Computed values

According to TASK, nitrogen substituting for oxygen near the interface of amorphous HfO2 on amorphous InGaZn4O7 (2.9 Å into the amorphous InGaZn4O7 from interface 2, at a site bonded to 1 Ga + 3 Zn) (remark: one site in one model; a metastable level in HSE06; includes a wider rearrangement of the stack; not converged with the cell's size; its depth differs with its charge; the same calculation in HSE06 missed its lab check) has a transition level above valence band of amorphous InGaZn4O7 (+2/+1) of 1.18 eV.
According to HISS, In_i point defect near the interface of a-Al2O3 on a-InGaZn4O7 (1.6 Å into the amorphous InGaZn4O7 from interface 2, bonded to 5 O at charge +3, bonded to 4 O + 1 Zn at charge +1) (remark: one site in one model; a metastable level in HSE06; the glass itself may hold the carrier; includes a wider rearrangement of the stack; the defect moves or rebonds away from this site; not converged with the cell's size; the same calculation in HSE06 missed its lab check) has a transition level above valence band of amorphous InGaZn4O7 (+2/+1) of 2.80 eV.